DFT-r2SCAN gives TiTa2Al2 (P4/mbm) a resistivity–mean free path product along the worst axis of 32.0 ×10⁻¹⁶ Ω m².

DFT-r2SCAN gives Sc3MgAg2 (P4/mmm) a cell volume per atom of 21.1 Å³ per atom.